Calculated properties

We ran HISS on neutral V_Al (next to 6 Al, 3 W and 3 Zr) in trigonal Al2W3Zr3C4 in P3m1, no. 156 (48-atom supercell) and found that its electronic DOS in a window of about ±0.4 eV centered on the Fermi energy is 0.382 states/eV per atom.